cassiterite (tin dioxide), Sn vacancy, spin-1/2 center with charge -3 and roughly C1 symmetry; DD-PBE0 on HSE06 geometries; total net spin on oxygen atoms: 1.01 electrons; total net spin on tin atoms: -0.01 electrons
gas-phase dissociative electron attachment e⁻ + SiMeCl → SiCl + CH3⁻; ωB97M-V//ωB97X-D3(BJ) (remark: not checked against measurements); Eth (thermochemical, 0 K): 3.15 eV
Ir(acac)3 adsorbed on Ir(111) precovered with 3.7 NH per nm², 1.61 nm² cell, acac: acetylacetonate; rev-vdW-DF2 (remark: this method missed its lab check on clean surfaces; the search may have missed a lower arrangement of the layer; it binds differently on the clean surface); weakening of adsorption relative to the clean surface (positive if weaker): 1.04 eV
HO₂⁻-mediated Ge–Ge bond oxidation of the Ge model cluster GeH₂(OH)–GeH₃ in water, +3 explicit H₂O, c(etchant) = 1 mol/L, stepwise oxidation, alternative to the most favorable path found; PBE0-D3(BJ)/SMD//B3LYP-D4 (remark: this method missed its lab check; rough, as a constrained structure stands in for a saddle; ωB97M-V's barriers for Ge and SiGe are far above those from measured etch rates); activation free energy at 25 °C (largest rise from the reactants or any earlier minimum): 79.1 kJ/mol
4H-silicon carbide, C vacancy, 4H polytype, charge +1, spin 1/2, on the quasi-cubic site of C, about Cs symmetry, nucleus: Si with 4 C at 1.88 to 1.90 Å, 3.03 Å from the atom with the most spin, mean of 2 alike; r2SCAN on HSE06 geometries; N↑ − N↓ in the atom's Voronoi cell: 0.011 electrons
orthorhombic Pca2_1 HfO₂ with Y and Gd on 3.12% and 3.12% of the cation sites and compensating V_O on 1.56% of the O sites, zero external stress, random alloy modelled by one Hf₃₀YGdO₆₃ SQS; r2SCAN+rVV10; CN_eff(Y): 6.7; average bond length lav of Y: 2.263 Å; CN_eff(Hf): 6.7; average bond length lav of Hf: 2.129 Å; CN_eff(Gd): 6.1; average bond length lav of Gd: 2.289 Å
the aqueous equilibrium [Ni(H2O)6]²⁺ + C2H6O7P2²⁻ ⇌ [Ni(C2H6O7P2)(H2O)4] + 2 H2O, ligand, in any protonation state: 1-hydroxyethane-1,1-diphosphonate; r2SCAN-D4/SMD//B3LYP-D4 with 12 explicit outer waters (remark: the same calculation in ωB97M-V/SMD missed its lab check; the method's mean absolute error on like measurements is 1.9 log units); base-10 logarithm of the binding constant K at 25 °C: 8.8
bare anatase TiO2(101), reaction Hf(NMe2)4 → Hf(NMe2)3* + NMe2* (dissociative adsorption), 1.16 nm² cell; transition-state theory on rev-vdW-DF2//r2SCAN+rVV10 (remark: r2SCAN+rVV10 missed its lab check on barriers; a higher saddle may lie on the way; a lower path may exist; crowded by its periodic images); base-10 logarithm of the rate constant (s⁻¹) at 100 °C, with the adsorbed state as the initial state: 4.2; base-10 logarithm of the rate constant (s⁻¹) at 200 °C, with the adsorbed state as the initial state: 6.0; base-10 logarithm of the rate constant (s⁻¹) at 300 °C, with the adsorbed state as the initial state: 7.2; base-10 logarithm of the rate constant (s⁻¹) at 400 °C, with the adsorbed state as the initial state: 8.0
oxygen vacancy in 3:1:2 amorphous In-Ga-Zn oxide (In:Ga:Zn cation ratio), site-averaged, N = 4, O-site neighbors: 1 In, 1 Ga, 2 Zn; DFT-HSE06 (remark: a learned potential made the glass; not checked against measurements; the RPA puts such levels lower in energy; leaves out sites that trap nothing; some of its traps are shallow in r2SCAN, and may ionise in a larger cell); (+2/0) defect level below the bottom of the conduction band: -0.22 eV; +2/0 charge transition level below the conduction-band edge, without any site change between charge states: -0.22 eV
unsupported 6-cation-layer (001) slab cleaved from ferroelectric o-Hf₀.₅Zr₀.₅O₂ (Pca21), polar axis c, Hf and Zr in alternate planes, in-plane lattice relaxed, with areas as cut, with 1 × (OH⁻ added on the positive face and H⁺ added on the negative face) per 26 Å² cell; r2SCAN+rVV10 (remark: not checked against measurements); bond length averaged over cation layer 1 counting inward from the face toward which the polarization points: 2.085 Å; bond length averaged over cation layer 2 counting inward from the face toward which the polarization points: 2.141 Å; bond length averaged over cation layer 3 counting inward from the face toward which the polarization points: 2.137 Å; bond length averaged over cation layer 4 counting inward from the face toward which the polarization points: 2.138 Å; bond length averaged over cation layer 5 counting inward from the face toward which the polarization points: 2.138 Å; bond length averaged over cation layer 6 counting inward from the face toward which the polarization points: 2.099 Å
gaseous CoI(CO), name: carbonyliodocobalt; PBE0-D3(BJ)//ωB97X-D3(BJ) (remark: not checked against measurements; a ground state's spin is unsure); IP_ad: 8.45 eV
a-InGaZnO₄ obtained at a quenching rate of 3 K ps⁻¹, O atom (neighbours Ga at 1.84 Å (which has 4 O), Ga at 1.86 Å (4 O), In at 2.19 Å (5 O)), pristine structure from quench run 2; DFT-r2SCAN (remark: not checked against measurements; a learned potential made the glass); initial-state O 1s core-level binding energy shift relative to the O average in the defect-free film: 0.18 eV
diamond cubic Si (Fd-3m), As on Si's site next to interstitial Si, in its lowest form at each charge; DD-r2SCAN; algebraically smallest eigenvalue of Pij, the elastic dipole tensor, in the +1 charge state with EF at the valence-band edge (positive if the crystal expands): 5.4 eV; P2 (principal elastic dipole components ordered P1 ≤ P2 ≤ P3, positive = expansive), q = +1, EF = E_VBM: 7.9 eV; elastic dipole tensor, max. principal value (q = +1, EF at VBM, > 0 for expansion): 18.5 eV
initially bare wurtzite ZnO(10-10), after adsorbing 1.5 HF per nm², removal of one surface atom as H2O(g), 1.34 nm² cell; HSE06//r2SCAN+rVV10 (remark: not checked against measurements; an upper bound); lowest removal energy found among the sites, with any ligands supplied by the surface: 1.88 eV
thermal ALD cycle MoOCl₃ / purge / CO / purge for Mo on Mo(110), doses: 10 Pa for 2 s then 100 Pa for 10 s, with 5 s purges; a mean-field microkinetic model on optB88-vdW//rev-vdW-DF2 (worse than guessing on published processes) (remark: this model missed its lab check; saturation is unsure, as dense layers rebuild the surface; no growth of Mo, with solid MoO2 favoured; that may be false, as this functional puts deposition too far uphill; the outcome rests on a by-product's vapour pressure, which is very unsure); net Mo growth per cycle at 100 °C: 0.00 atoms/nm²
a-InGaZnO (In:Ga:Zn = 1:3:2), O atom (bonded to 1 In, 1 Ga and 1 Zn; 3.15 Å from the defect) at an O vacancy (charge 0; the missing O was bonded to 2 Ga and 1 Zn; nearest metals Ga at 1.5 Å, Ga at 1.8 Å, Zn at 2.7 Å, Ga at 3.4 Å and Zn at 3.5 Å); HSE06 on r2SCAN geometries (remark: such values missed their lab check; a learned potential made the glass); oxygen-17 quadrupolar coupling C_Q: 4.46 MHz
gas-phase reaction MoOF₄ + HI → MoOF₃I + HF; CCSD(T)//ωB97X-D3(BJ) (remark: the same calculation in ωB97M-V missed its lab check on activation energies; part of the path wasn't followed, so the barrier may be higher; its basis overbinds saddles with such heavy atoms, so the barrier is probably too low); enthalpy barrier at 298 K with respect to the free reactants on the singlet potential energy surface: 50.5 kJ/mol
gaseous GeMe3(SiH3), name: trimethyl(silyl)germane; CCSD(T)//ωB97X-D3(BJ) (remark: not checked against measurements); ionisation energy (vertical): 9.51 eV; IP_ad: 8.57 eV
HNMe2 adsorbed on bare Ta(110), molecular adsorption, coverage 0.81 nm⁻²; vdW-DF2 (remark: the same calculation in r2SCAN+rVV10 missed its lab check); adsorption energy (negative if bound): -0.94 eV
amorphous Ga2O3, O atom (bonded to 3 Ga; 3.30 Å from the defect) at an O vacancy holding one H (charge -1; as H on metal; the missing O was bonded to 3 Ga; nearest metals Ga at 1.3 Å, Ga at 1.6 Å, Ga at 2.6 Å, Ga at 3.5 Å and Ga at 3.5 Å); HSE06 on r2SCAN geometries (remark: such values missed their lab check; a learned potential made the glass; metals trap two of the electrons, and in HSE06 such forms are almost never as stable as charge +1); oxygen-17 quadrupolar coupling C_Q: 5.90 MHz
the gas-phase dissociative ionization e⁻ + GeH2(OMe)2 → GeH2(OMe) + OCH3⁺ (rearranged) + 2 e⁻; r2SCAN-D4//ωB97X-D3(BJ) (remark: not checked against measurements); Eth (thermochemical, 0 K): 11.04 eV
the gas-phase reaction AlH2(NEtMe) → AlH(NEtMe) + H; a collision-limit estimate on CCSD(T)//PBE0-D3(BJ) (remark: not checked against measurements); log10 k∞ (s⁻¹), upper bound, 200 °C: -23.5; log10 k∞ (s⁻¹), upper bound, 300 °C: -16.5; log10 k∞ (s⁻¹), upper bound, 400 °C: -11.6
hydroxylated monoclinic ZrO2(-111), with 4.5 bridging OH per nm², reaction Mo(CO)6 → Mo(CO)5* + CO, 1.33 nm² cell, gas at 10 Pa; transition-state theory on r2SCAN+rVV10 (remark: this method missed its lab check on sticking probabilities); Arrhenius activation energy for reaction from the adsorbed state (250 °C): 1.01 eV; log10 of the prefactor of the reaction from the adsorbed state in s⁻¹ at 250 °C: 12.6; log k (base 10, k in s⁻¹) for the surface reaction from the adsorbed state at 250 °C: 2.9; log10 of the back-reaction rate constant in s⁻¹ at 250 °C: 6.5; log10 of the reactive uptake coefficient at 250 °C: -8.3
the bcc Mo(110) / Al-terminated θ-CuAl2(110) junction, listed from the bottom up, matched at 11:4 surface cells, strained by up to 2.6%, each crystal's close-packed rows turned from the last one's by 13°; DFT-PBEsol (remark: the same calculation in r2SCAN missed its lab check; an idealized interface; a lower structure may exist); Wad (CuAl₂ on Mo): 3.50 J m-2
gas-phase reaction AsH2I → AsH + HI; transition-state theory on r2SCAN-D4//ωB97M-V (remark: not checked against measurements; the saddle lies below the separated products; the products need a change of spin); log10 k_uni (s⁻¹) in the high-pressure limit at 200 °C: -8.1; log10 k_uni (s⁻¹) in the high-pressure limit at 300 °C: -4.1; log10 k_uni (s⁻¹) in the high-pressure limit at 400 °C: -1.4
the gas-phase dissociation PH(tBu) → P(tBu) + H; CCSD(T)//ωB97X-D3(BJ) (remark: not checked against measurements); ΔE_diss(0 K): 3.21 eV
amorphous In-Ga-Zn oxide (In:Ga:Zn = 2:1:2), O atom (bonded to 2 In and 2 Zn at 1.96 to 2.17 Å), defect-free, quenched sample 1; HSE06 on r2SCAN geometries (remark: such values missed their lab check; a learned potential made the glass); oxygen-17 quadrupolar coupling C_Q: 1.99 MHz
SiO₂/Si(001) interface, Si atom (bonded to 1 N at 1.83 Å and 3 Si at 2.36 to 2.45 Å; bonded to the added N; 1.9 Å into the Si from the interface) at a Si dangling bond (backed by three Si, a model of the Pb1 centre) with N in place of the Si (charge 0; 1.2 Å into the Si from the interface) in a stack; HSE06 ΔSCF (remark: atoms' shifts narrowly missed their lab check; one small model of the interface; the frozen core made Si's shifts 12% too large in test molecules); Si 2p core-level binding-energy shift ΔEB from the average peak position inside the pristine silicon: 0.92 eV
elementary step SiClN(C(CH₃)(NCH₃))(CH₃)* → SiCl* + Me-amd* on NiSi(111) with mixed Ni/Si termination, Me-amd: N,N'-dimethylacetamidinate; rev-vdW-DF2 (remark: this method missed its lab check; no saddle, as the path falls straight to the products); peak energy of the proposed reaction pathway with respect to the adsorbed reactant: 0.05 eV
gaseous isopropylamine (iPrNH2), C atom (bonded to H, N and 2 C), molecule in vacuo; PBEsol ΔSCF on r2SCAN+rVV10 geometries; EB(C 1s) (E_vac = 0, calibrated to one experimental line): 291.56 eV; XPS chemical shift of C 1s vs. C bonded to 4 H in CH₄(g): 0.72 eV
orthorhombic Sr₂PbGe₂ (#65), relaxed using the r2SCAN functional, a the shortest axis and b the longest; DFT-HSE06; average Fermi velocity: 8.94 ×10⁵ m/s
CH3C(C)CH adsorbed on Si-terminated Mo3Si(110); r2SCAN+rVV10//rev-vdW-DF2 (remark: the same calculation in rev-vdW-DF2 missed its lab check); ΔEf [CH₄(g)/H₂(g) reference]: 4.10 eV